formula & symmetry & system & method & remark & result \\
\hline
WRu2Ir & Ama2 & - & WC & - & density of electronic states g(E) within roughly 0.2 eV on either side of the Fermi level 0.660 states/eV per atom \\
monoclinic CoInSi & No. 11 & (010)-plane biaxial strain: +1% & PET-OMat-S (machine-learned potential) & without LO-TO splitting & top zone-centre optical mode 383 cm^-1 \\
orthorhombic Ti$_{3}$MoRu$_{2}$ & No. 65 & - & optB88-vdW & - & density of electronic states g(E) within roughly 0.2 eV on either side of the Fermi level 0.774 states/eV per atom \\
monoclinic Ag$_{2}$LiAsTe$_{2}$Se$_{2}$ & No. 5 & - & EV93 & - & reciprocal of the direction-averaged inverse hole effective mass 0.304 mₑ \\